Relaxed structures from a DFT study of Cr on Si's site at the Frank partial of interstitial type in Si (Fd-3m)

They can include metastable forms and reference structures, such as a clean host or a free molecule. Learned potentials proposed many of the starting structures, and made any amorphous part.

The defect in the dipole's cell (CrSi623, charge -1, net moment 3 μB), relaxed in r2SCAN:
624
Lattice="20.0514 -20.3168 -0.0005 20.2121 20.3168 -0.0013 0 0 15.3992" pbc="T T T"
Si 25.354 -12.399 0.018
Si 18.65 -9.759 0.017
Si 14.124 -9.151 0.003
Si 20.898 -9.011 0.036
Si 14.142 -6.762 0.041
Si 27.959 2.956 0.022
Si 25.568 6.804 0.028
Si 18.801 9.019 0.035
Si 21.048 9.772 0.013
Si 14.333 12.395 0.022
Si 25.37 -10.058 0.054
Si 27.655 -9.533 0.097
Si 27.65 -7.154 0.111
Si 20.931 -6.66 0.073
Si 29.917 -6.587 0.123
Si 23.209 -5.971 0.092
Si 16.377 -5.893 0.064
Si 23.277 -3.595 0.127
Si 16.395 -3.514 0.113
Si 25.558 -2.864 0.149
Si 11.803 -2.81 0.118
Si 18.675 -2.735 0.121
Si 21.056 2.75 0.115
Si 23.335 3.532 0.099
Si 16.46 3.601 0.132
Si 23.338 5.914 0.054
Si 16.501 5.977 0.094
Si 9.778 6.555 0.128
Si 18.78 6.668 0.071
Si 12.044 7.133 0.114
Si 12.04 9.513 0.098
Si 14.323 10.051 0.056
Si 29.933 -4.202 0.176
Si 18.732 -0.364 0.183
Si 25.752 -0.449 0.203
Si 21.013 0.376 0.178
Si 14.172 2.891 0.162
Si 9.758 4.159 0.174
Si 14.182 0.47 0.275
Si 11.919 -0.296 0.424
Cr 28.109 0.439 0.475
Si 8.293 -1.335 1.473
Si 6.004 -1.133 1.599
Si 33.628 1.154 1.636
Si 31.329 1.378 1.563
Si 35.804 -1.939 1.746
Si 33.686 -1.11 1.675
Si 5.945 1.127 1.656
Si 3.833 1.955 1.743
Si 37.79 1.978 1.743
Si 22.072 18.353 1.736
Si 19.727 -19.146 1.758
Si 17.551 -15.996 1.842
Si 6.383 -4.76 1.841
Si 8.503 -3.63 1.839
Si 31.17 3.69 1.829
Si 33.299 4.794 1.842
Si 22.123 16.012 1.836
Si 19.923 19.16 1.757
Si 24.113 -16.063 1.871
Si 19.746 -15.205 1.858
Si 26.44 -13.256 1.942
Si 13.081 -13.196 1.869
Si 19.749 -12.874 1.899
Si 15.264 -12.225 1.89
Si 21.984 -12.148 1.919
Si 15.277 -9.868 1.925
Si 10.81 -9.563 1.892
Si 17.505 -9.014 1.945
Si 10.858 -7.186 1.888
Si 33.323 -4.736 1.906
Si 35.615 -4.243 1.875
Si 6.358 4.736 1.898
Si 28.841 7.235 1.885
Si 22.198 9.033 1.94
Si 28.886 9.609 1.891
Si 24.423 9.899 1.919
Si 17.703 12.154 1.919
Si 24.429 12.255 1.885
Si 19.936 12.885 1.896
Si 26.612 13.232 1.864
Si 13.249 13.253 1.947
Si 19.93 15.217 1.857
Si 28.74 -10.449 2.027
Si 22.009 -9.813 1.958
Si 24.285 -9.189 1.981
Si 31.002 -7.513 2.038
Si 24.311 -6.828 2.014
Si 17.528 -6.652 1.985
Si 26.59 -6.211 2.039
Si 12.982 -6.027 1.969
Si 19.792 -5.877 2.001
Si 12.973 -3.591 2.033
Si 19.835 -3.512 2.039
Si 22.127 -2.782 2.048
Si 15.236 -2.735 2.045
Si 24.514 2.744 2.013
Si 19.898 3.527 2.035
Si 26.762 3.64 1.968
Si 19.925 5.892 1.998
Si 26.72 6.067 1.964
Si 13.111 6.2 2.043
Si 22.187 6.67 1.975
Si 15.392 6.822 2.016
Si 8.694 7.489 2.038
Si 15.411 9.186 1.983
Si 17.686 9.818 1.957
Si 10.958 10.428 2.027
Si 26.634 -3.808 2.064
Si 22.196 -0.404 2.09
Si 24.492 0.338 2.079
Si 17.586 0.42 2.114
Si 17.608 2.797 2.058
Si 10.794 3.152 2.133
Si 13.074 3.794 2.078
Si 28.929 -3.248 2.174
Si 15.316 -0.341 2.171
Si 28.93 -0.864 2.432
Si 10.876 0.715 2.425
Si 8.82 -0.067 3.336
Si 30.878 0.034 3.417
Si 5.024 -1.922 3.547
Si 32.569 -1.595 3.638
Si 7.144 1.596 3.577
Si 34.633 1.94 3.572
Si 20.743 -18.344 3.687
Si 2.867 -1.156 3.651
Si 36.816 -1.144 3.672
Si 2.831 1.156 3.667
Si 36.788 1.17 3.661
Si 18.906 18.357 3.684
Si 20.823 -16.002 3.779
Si 23.041 -15.266 3.799
Si 16.458 -15.228 3.772
Si 23.075 -12.953 3.841
Si 16.428 -12.905 3.811
Si 18.641 -12.099 3.828
Si 11.957 -10.226 3.817
Si 9.708 -6.532 3.803
Si 5.177 -4.21 3.756
Si 9.727 -4.143 3.788
Si 32.252 -3.883 3.835
Si 7.443 3.879 3.82
Si 29.961 4.181 3.783
Si 34.501 4.233 3.758
Si 29.985 6.571 3.801
Si 32.122 7.727 3.797
Si 25.579 9.196 3.85
Si 27.739 10.264 3.816
Si 21.049 12.114 3.824
Si 27.783 12.627 3.796
Si 23.26 12.927 3.806
Si 16.612 12.958 3.841
Si 23.22 15.248 3.767
Si 16.638 15.273 3.801
Si 18.852 16.014 3.777
Si 25.355 -12.398 3.868
Si 25.372 -10.056 3.904
Si 18.651 -9.758 3.867
Si 27.657 -9.529 3.948
Si 14.118 -9.161 3.853
Si 20.9 -9.01 3.886
Si 14.139 -6.769 3.891
Si 20.93 -6.658 3.923
Si 23.209 -5.97 3.941
Si 16.376 -5.896 3.913
Si 27.905 2.822 3.915
Si 23.345 3.525 3.932
Si 23.34 5.91 3.901
Si 16.501 5.977 3.943
Si 18.78 6.668 3.919
Si 25.566 6.806 3.881
Si 18.8 9.019 3.884
Si 12.041 9.513 3.95
Si 21.048 9.772 3.862
Si 14.323 10.05 3.906
Si 14.335 12.394 3.872
Si 27.659 -7.149 3.962
Si 29.933 -6.603 3.995
Si 23.261 -3.593 3.974
Si 16.394 -3.516 3.961
Si 25.549 -2.886 3.994
Si 11.803 -2.811 3.968
Si 18.675 -2.736 3.967
Si 18.74 -0.364 4.024
Si 21.027 0.375 4.007
Si 21.061 2.749 3.958
Si 14.172 2.89 4.011
Si 16.46 3.6 3.98
Si 9.757 4.159 4.024
Si 9.778 6.555 3.978
Si 12.044 7.133 3.965
Si 29.952 -4.225 4.051
Si 25.559 -0.46 4.075
Si 14.181 0.47 4.123
Si 27.836 0.274 4.208
Si 11.918 -0.296 4.273
Si 8.288 -1.335 5.324
Si 31.397 1.341 5.368
Si 6 -1.133 5.451
Si 5.941 1.128 5.508
Si 33.681 1.148 5.489
Si 19.73 -19.146 5.61
Si 35.856 -1.95 5.618
Si 33.756 -1.114 5.561
Si 3.828 1.954 5.596
Si 37.794 1.979 5.598
Si 22.069 18.355 5.585
Si 19.92 19.16 5.608
Si 24.112 -16.064 5.721
Si 17.552 -15.995 5.692
Si 19.748 -15.205 5.708
Si 13.078 -13.206 5.719
Si 19.752 -12.873 5.749
Si 15.262 -12.23 5.74
Si 10.809 -9.568 5.74
Si 10.858 -7.189 5.736
Si 6.381 -4.758 5.691
Si 35.626 -4.25 5.729
Si 8.502 -3.629 5.69
Si 31.184 3.648 5.683
Si 6.358 4.736 5.748
Si 33.3 4.783 5.693
Si 28.839 7.222 5.734
Si 28.886 9.601 5.738
Si 24.426 12.257 5.736
Si 19.936 12.886 5.746
Si 26.61 13.234 5.715
Si 19.93 15.218 5.706
Si 22.122 16.015 5.685
Si 26.44 -13.257 5.792
Si 21.986 -12.146 5.769
Si 15.274 -9.873 5.775
Si 22.012 -9.811 5.808
Si 24.287 -9.185 5.831
Si 17.503 -9.017 5.795
Si 17.525 -6.655 5.834
Si 12.981 -6.029 5.819
Si 33.333 -4.74 5.757
Si 26.744 3.599 5.847
Si 19.923 5.891 5.846
Si 26.723 6.046 5.801
Si 22.185 6.668 5.822
Si 22.197 9.032 5.789
Si 15.412 9.185 5.833
Si 17.686 9.817 5.806
Si 24.421 9.901 5.77
Si 17.703 12.154 5.769
Si 13.255 13.25 5.801
Si 28.742 -10.449 5.877
Si 31.009 -7.523 5.901
Si 24.313 -6.821 5.863
Si 26.594 -6.205 5.887
Si 19.788 -5.881 5.85
Si 26.631 -3.795 5.917
Si 12.973 -3.593 5.882
Si 19.825 -3.516 5.889
Si 22.115 -2.787 5.901
Si 15.236 -2.736 5.893
Si 22.151 -0.409 5.949
Si 24.483 2.746 5.874
Si 17.608 2.796 5.905
Si 19.899 3.526 5.88
Si 13.075 3.793 5.927
Si 13.112 6.198 5.892
Si 15.392 6.821 5.865
Si 8.694 7.489 5.888
Si 10.961 10.422 5.885
Si 28.91 -3.159 5.978
Si 15.317 -0.341 6.017
Si 24.423 0.348 5.981
Si 17.587 0.419 5.956
Si 10.794 3.152 5.983
Si 28.82 -0.712 6.26
Si 10.877 0.715 6.274
Si 8.822 -0.065 7.184
Si 30.851 0.07 7.226
Si 5.017 -1.919 7.398
Si 7.145 1.596 7.426
Si 34.644 1.941 7.435
Si 20.736 -18.344 7.545
Si 32.531 -1.587 7.464
Si 2.858 -1.156 7.506
Si 36.84 -1.142 7.543
Si 2.825 1.156 7.522
Si 36.797 1.171 7.519
Si 18.923 18.356 7.548
Si 20.823 -16.002 7.63
Si 23.041 -15.265 7.649
Si 16.46 -15.228 7.623
Si 5.175 -4.207 7.606
Si 9.728 -4.144 7.637
Si 29.966 4.167 7.632
Si 34.503 4.233 7.612
Si 29.986 6.561 7.648
Si 32.121 7.723 7.646
Si 27.783 12.623 7.643
Si 23.217 15.253 7.616
Si 18.857 16.013 7.63
Si 23.076 -12.952 7.691
Si 16.429 -12.906 7.661
Si 25.356 -12.396 7.718
Si 18.641 -12.099 7.677
Si 11.956 -10.229 7.666
Si 18.65 -9.758 7.716
Si 14.117 -9.163 7.702
Si 20.899 -9.01 7.735
Si 14.138 -6.771 7.74
Si 9.708 -6.534 7.651
Si 32.248 -3.878 7.676
Si 7.443 3.879 7.669
Si 25.568 6.789 7.724
Si 18.799 9.019 7.734
Si 25.58 9.185 7.693
Si 21.046 9.772 7.71
Si 27.74 10.258 7.662
Si 21.047 12.114 7.674
Si 14.339 12.392 7.725
Si 23.255 12.934 7.653
Si 16.616 12.955 7.695
Si 16.643 15.269 7.655
Si 25.373 -10.053 7.754
Si 27.659 -9.526 7.797
Si 27.656 -7.144 7.81
Si 20.927 -6.659 7.773
Si 29.921 -6.566 7.828
Si 23.207 -5.972 7.791
Si 16.373 -5.898 7.763
Si 23.252 -3.595 7.827
Si 16.39 -3.518 7.812
Si 11.804 -2.811 7.817
Si 18.67 -2.739 7.818
Si 21.047 2.749 7.812
Si 27.895 2.828 7.799
Si 23.325 3.529 7.795
Si 16.461 3.6 7.83
Si 23.334 5.912 7.752
Si 16.5 5.976 7.793
Si 9.778 6.553 7.828
Si 18.779 6.667 7.769
Si 12.045 7.127 7.816
Si 12.044 9.504 7.801
Si 14.325 10.049 7.758
Si 29.936 -4.165 7.873
Si 25.538 -2.887 7.851
Si 18.722 -0.366 7.876
Si 20.998 0.376 7.866
Si 14.173 2.889 7.86
Si 9.757 4.158 7.873
Si 25.525 -0.462 7.951
Si 14.184 0.469 7.972
Si 11.92 -0.297 8.122
Si 27.783 0.303 8.111
Si 8.291 -1.335 9.171
Si 31.365 1.348 9.216
Si 6.003 -1.133 9.299
Si 33.653 1.149 9.334
Si 33.713 -1.113 9.403
Si 5.944 1.128 9.357
Si 3.832 1.955 9.444
Si 22.068 18.354 9.447
Si 19.72 -19.146 9.471
Si 17.552 -15.996 9.544
Si 6.381 -4.757 9.538
Si 8.502 -3.628 9.538
Si 35.824 -1.944 9.462
Si 37.782 1.977 9.464
Si 31.181 3.654 9.54
Si 33.301 4.785 9.545
Si 22.123 16.013 9.539
Si 19.917 19.16 9.476
Si 24.113 -16.063 9.571
Si 19.748 -15.206 9.559
Si 26.441 -13.256 9.642
Si 13.078 -13.205 9.569
Si 19.75 -12.874 9.599
Si 15.261 -12.23 9.589
Si 21.985 -12.147 9.618
Si 15.274 -9.873 9.624
Si 10.809 -9.568 9.589
Si 17.502 -9.018 9.644
Si 10.857 -7.189 9.585
Si 33.329 -4.737 9.603
Si 35.621 -4.247 9.575
Si 6.358 4.736 9.597
Si 28.84 7.218 9.583
Si 22.195 9.034 9.637
Si 28.887 9.598 9.585
Si 24.417 9.907 9.607
Si 17.704 12.153 9.623
Si 24.425 12.261 9.577
Si 19.937 12.885 9.598
Si 26.61 13.236 9.56
Si 13.252 13.253 9.647
Si 19.931 15.217 9.56
Si 28.741 -10.45 9.724
Si 22.01 -9.812 9.658
Si 24.286 -9.186 9.68
Si 31.003 -7.513 9.73
Si 24.309 -6.823 9.714
Si 17.523 -6.656 9.684
Si 26.59 -6.207 9.738
Si 12.981 -6.029 9.668
Si 19.785 -5.882 9.701
Si 12.973 -3.593 9.732
Si 19.821 -3.518 9.74
Si 15.236 -2.737 9.745
Si 24.471 2.75 9.731
Si 19.895 3.527 9.736
Si 26.73 3.613 9.716
Si 19.921 5.892 9.696
Si 26.717 6.056 9.657
Si 13.113 6.197 9.743
Si 22.182 6.67 9.674
Si 15.393 6.821 9.716
Si 8.694 7.489 9.737
Si 15.412 9.185 9.684
Si 17.687 9.817 9.658
Si 10.958 10.427 9.723
Si 26.623 -3.799 9.771
Si 28.9 -3.157 9.831
Si 22.109 -2.789 9.756
Si 22.125 -0.411 9.803
Si 17.584 0.42 9.814
Si 24.384 0.351 9.843
Si 17.606 2.796 9.758
Si 10.794 3.151 9.832
Si 13.076 3.792 9.778
Si 15.315 -0.342 9.87
Si 28.801 -0.712 10.121
Si 10.879 0.714 10.124
Si 8.823 -0.067 11.033
Si 30.821 0.085 11.087
Si 5.027 -1.922 11.248
Si 32.499 -1.581 11.318
Si 7.148 1.596 11.275
Si 34.59 1.931 11.303
Si 20.744 -18.344 11.394
Si 2.872 -1.156 11.356
Si 36.793 -1.144 11.402
Si 2.832 1.156 11.371
Si 36.756 1.17 11.377
Si 18.889 18.358 11.404
Si 20.824 -16.002 11.48
Si 23.042 -15.266 11.499
Si 16.457 -15.231 11.472
Si 23.075 -12.953 11.541
Si 16.426 -12.908 11.51
Si 18.639 -12.101 11.527
Si 11.957 -10.225 11.515
Si 9.708 -6.531 11.499
Si 5.178 -4.211 11.456
Si 9.728 -4.142 11.485
Si 32.245 -3.878 11.523
Si 7.444 3.879 11.519
Si 29.962 4.171 11.486
Si 34.5 4.229 11.464
Si 29.988 6.566 11.5
Si 32.122 7.727 11.495
Si 25.572 9.21 11.532
Si 27.739 10.267 11.506
Si 21.05 12.113 11.525
Si 27.783 12.629 11.489
Si 23.261 12.926 11.504
Si 16.611 12.959 11.545
Si 23.221 15.247 11.467
Si 16.636 15.274 11.506
Si 18.85 16.014 11.481
Si 25.355 -12.399 11.567
Si 25.371 -10.057 11.603
Si 18.649 -9.76 11.566
Si 27.656 -9.532 11.645
Si 14.118 -9.161 11.552
Si 20.897 -9.012 11.585
Si 14.139 -6.769 11.59
Si 20.925 -6.661 11.623
Si 23.203 -5.975 11.642
Si 16.374 -5.897 11.613
Si 23.333 5.917 11.602
Si 16.501 5.976 11.644
Si 18.78 6.667 11.621
Si 25.553 6.828 11.562
Si 18.801 9.019 11.585
Si 12.04 9.513 11.647
Si 21.048 9.772 11.562
Si 14.323 10.052 11.607
Si 14.333 12.397 11.575
Si 27.653 -7.153 11.658
Si 29.921 -6.59 11.665
Si 29.94 -4.204 11.7
Si 23.25 -3.598 11.68
Si 16.392 -3.517 11.663
Si 25.534 -2.893 11.706
Si 11.804 -2.81 11.667
Si 18.672 -2.737 11.672
Si 18.727 -0.364 11.733
Si 21.006 0.377 11.733
Si 21.05 2.751 11.665
Si 27.88 2.843 11.664
Si 14.172 2.889 11.712
Si 23.329 3.532 11.658
Si 16.46 3.6 11.682
Si 9.758 4.159 11.723
Si 9.778 6.554 11.677
Si 12.044 7.133 11.664
Si 25.485 -0.467 11.799
Si 14.183 0.47 11.824
Si 11.92 -0.296 11.973
Si 27.728 0.3 11.951
Si 8.295 -1.335 13.022
Si 6.007 -1.134 13.15
Si 31.275 1.329 13.127
Si 5.947 1.127 13.206
Si 33.578 1.149 13.206
Si 19.723 -19.146 13.312
Si 35.767 -1.934 13.328
Si 33.638 -1.111 13.285
Si 3.836 1.955 13.294
Si 37.784 1.978 13.301
Si 22.073 18.352 13.287
Si 19.924 19.159 13.311
Si 24.113 -16.063 13.421
Si 17.55 -15.996 13.393
Si 19.746 -15.206 13.408
Si 13.078 -13.202 13.418
Si 19.749 -12.875 13.448
Si 15.261 -12.229 13.438
Si 10.81 -9.56 13.437
Si 10.857 -7.184 13.434
Si 6.383 -4.761 13.39
Si 35.612 -4.243 13.427
Si 8.504 -3.63 13.389
Si 31.172 3.66 13.399
Si 6.359 4.736 13.447
Si 33.295 4.786 13.39
Si 28.841 7.242 13.427
Si 28.886 9.614 13.43
Si 24.429 12.255 13.434
Si 19.937 12.885 13.446
Si 26.613 13.231 13.413
Si 19.929 15.217 13.408
Si 22.123 16.011 13.387
Si 26.44 -13.257 13.492
Si 21.984 -12.148 13.468
Si 15.275 -9.87 13.474
Si 22.009 -9.814 13.508
Si 24.284 -9.19 13.53
Si 17.504 -9.016 13.494
Si 17.526 -6.653 13.534
Si 12.982 -6.026 13.518
Si 33.32 -4.732 13.457
Si 19.923 5.892 13.548
Si 26.706 6.103 13.478
Si 22.185 6.672 13.527
Si 22.197 9.034 13.489
Si 15.411 9.186 13.533
Si 17.686 9.817 13.507
Si 24.423 9.899 13.466
Si 17.703 12.154 13.47
Si 13.246 13.257 13.499
Si 28.74 -10.45 13.575
Si 30.999 -7.513 13.584
Si 24.307 -6.828 13.563
Si 26.588 -6.219 13.585
Si 19.789 -5.879 13.552
Si 26.625 -3.815 13.624
Si 12.973 -3.591 13.582
Si 19.83 -3.514 13.592
Si 28.924 -3.215 13.649
Si 22.12 -2.782 13.612
Si 15.236 -2.735 13.595
Si 17.607 2.797 13.609
Si 24.498 2.753 13.584
Si 19.896 3.528 13.588
Si 26.729 3.699 13.556
Si 13.075 3.794 13.627
Si 13.112 6.2 13.592
Si 15.392 6.822 13.566
Si 8.694 7.489 13.587
Si 10.957 10.429 13.575
Si 22.164 -0.402 13.663
Si 15.315 -0.341 13.722
Si 24.441 0.345 13.742
Si 17.584 0.42 13.667
Si 10.794 3.152 13.683
Si 28.607 -0.84 13.948
Si 10.879 0.715 13.974
Si 8.824 -0.067 14.885
Si 30.641 0.106 15.025
Si 5.025 -1.922 15.096
Si 7.148 1.596 15.126
Si 34.608 1.939 15.128
Si 20.744 -18.344 15.237
Si 32.388 -1.56 15.195
Si 2.869 -1.157 15.201
Si 36.818 -1.142 15.228
Si 2.832 1.156 15.217
Si 36.769 1.172 15.213
Si 18.907 18.356 15.238
Si 20.824 -16.002 15.329
Si 23.041 -15.266 15.348
Si 16.455 -15.229 15.322
Si 5.178 -4.211 15.306
Si 9.728 -4.144 15.337
Si 34.497 4.234 15.308
Si 29.965 4.272 15.324
Si 30.012 6.627 15.346
Si 32.137 7.757 15.345
Si 27.785 12.624 15.343
Si 23.221 15.247 15.316
Si 18.85 16.013 15.328
Si 23.074 -12.953 15.39
Si 16.426 -12.906 15.36
Si 18.639 -12.1 15.377
Si 11.964 -10.205 15.365
Si 9.709 -6.533 15.351
Si 32.235 -3.873 15.381
Si 7.444 3.88 15.369
Si 25.58 9.193 15.396
Si 27.742 10.261 15.362
Si 21.049 12.114 15.374
Si 23.26 12.927 15.355
Si 16.611 12.959 15.392
Si 16.634 15.275 15.353
